Calculated properties

orthorhombic As2Ga4InSb3 [Imm2]; SevenNet-0+D3(BJ) (machine-learned potential); volume: 27.4 Å³/atom
trigonal B2F2O3Sn [P31m]; SevenNet-0 (machine-learned potential); volume: 11.2 Å³/atom
orthorhombic Co3Fe [Pmmn]; r2SCAN meta-GGA; N(E) within ~0.4 eV of EF: 0.989 states/eV per atom; spin polarisation near the Fermi level: -30.34 %; largest atomic spin magnetic moment: 2.766 μ_B
Li2HAsS4 [P1]; DFT (PBEsol); volume: 18.9 Å³/atom
orthorhombic Hf3O8Ti [Cmmm]; DFT (PBEsol); formation energy from the elements: -3.32 eV/atom
NaBrF6 [R-3m]; PBEsol+D3(BJ); formation energy from the elements: -1.45 eV/atom
cubic Co3PRh [Pm-3m]; DFT-LDA (remark: doubtful: it includes the strain energy of another functional's geometry); formation energy from the elements: 0.51 eV/atom
cubic FePd7 [Fm-3m], biaxially strained by +2.25% in the (110) plane; DFT-LDA; net magnetization: 0.62 Bohr magnetons per atom
triclinic C18H4F4N4S4 [P-1], pressurized to 2 GPa; HSE06+D3; theoretical energy band gap: 1.73 eV
tetragonal Cr5Ge3 [I4/mcm]; DFT (PBEsol); N(E) within ~0.4 eV of EF: 1.086 states/eV per atom
cubic Ni4ReY [F-43m]; r2SCAN+rVV10 (remark: doubtful: it includes the strain energy of another functional's geometry); formation energy from the elements: 0.00 eV/atom
C7H5As [Pc]; DFT-LDA (remark: doubtful); hole effective mass (harmonic mean over directions): 2.070 m_0
hexagonal AlNNb2 [P6_3/mmc], under biaxial strain of +2.4% in the (10-10) plane, other dimensions fixed; HSE06 hybrid DFT; N(E) within ~0.2 eV of EF: 0.234 states/eV per atom; energy relative to the unstrained structure: 23.63 meV atom⁻¹; mean in-plane stress σ∥ (positive = tensile): 10.78 GPa
orthorhombic BiLa3Sb3Y [Amm2]; r2SCAN meta-GGA; N(E) within ~0.2 eV of EF: 0.087 states/eV per atom
α-tetrathiafulvalene (C6H4S4); r2SCAN+D4; hole effective mass (harmonic mean over directions): 2.093 m_0
rhombohedral Ge3Te4 [R-3m]; r2SCAN+rVV10; cell length a: 4.000 Å; c: 41.59 Å; ρ: 6.295 g/cm^3; nearest-neighbor distance averaged over all atoms: 2.820 Å; minimum first-shell coordination distance d_min of Ge: 2.773 Å; maximum distance from Ge to its first-shell neighbors: 3.075 Å
monoclinic AlIn3Mo2Sc [Cm]; r2SCAN-L (remark: doubtful: it includes the strain energy of another functional's geometry); relative energy E_rel (reference: Fmm2 ordering): 1.092 meV atom⁻¹
Ni6PtGe4 [P3m1], +1.5% shear strain between [11-20] and [0001]; r2SCAN meta-GGA; N(E) within ~0.4 eV of EF: 0.558 states/eV per atom; energy relative to the unstrained structure: 0.291 meV atom⁻¹; τ_shear: 0.495 GPa
triclinic C26H10N4S4 [P-1]; r2SCAN+rVV10 (remark: doubtful); hole effective mass (harmonic mean over directions): 3.147 m_0
orthorhombic B2Fe5Ti [Immm], in the HfFe5B2 lattice; DFT (PBEsol); net magnetization: 1.13 Bohr magnetons per atom
orthorhombic IrO4Ru [Pmn2_1]; SevenNet-0 (machine-learned potential); lowest q = 0 optical phonon frequency ν_opt (minus sign if imaginary): 88.34 cm^-1
PbZn3SSe3 [P3m1]; MS0; average electron effective mass: 0.83 m_0
Nb3C2 [P4/mbm]; HSE06 hybrid DFT; elastic stiffness constant C33: 485.4 GPa; elastic stiffness constant C44: 149.0 GPa; ν (Hill average): 0.266; longitudinal sound velocity vl (polycrystalline): 7.694 km s⁻¹; vt (polycrystal): 4.348 km s⁻¹; elastic Debye temperature θD: 630.5 K
tetragonal FePt2Zn [P4/mmm], biaxially strained by +1.2% in the (001) plane; BLYP; N(E) within ~0.2 eV of EF: 0.450 states/eV per atom; average vF: 5.612 10⁵ m/s; spin polarisation near the Fermi level: -44.39 %; largest atomic spin magnetic moment: 3.025 μ_B
KLiAgF6 [P-31c]; DFT (PBEsol); theoretical energy band gap: 0.00 eV
La2Cu2AlInGa4 [Pmm2], -0.75% biaxial strain in the (100) plane; HSE06 hybrid DFT; theoretical energy band gap: 0.00 eV
tetragonal Co2Ge2Pd [P4/mbm]; DFT (PBEsol); volume: 12.6 Å³/atom
ZnAl2B6 [P6/mmm]; DFT (PBEsol); theoretical energy band gap: 0.00 eV
tetragonal Ge2Si [I4/mmm], starting from the I4/mmm structure; r2SCAN-L; N(E) within ~0.2 eV of EF: 0.432 states/eV per atom; average vF: 11.05 10⁵ m/s
rhombohedral Cd2STe4Zn3 [R3m]; r2SCAN meta-GGA; volume: 29.2 Å³/atom
orthorhombic Co4Ge4NbTi2 [Immm]; BEEF-vdW; N(E) within ~0.4 eV of EF: 0.758 states/eV per atom
rhombohedral CdMg3O7Zn3 [R3m], biaxially strained by +2.4% in the (0001) plane; r2SCAN meta-GGA; average electron effective mass: 0.28 m_0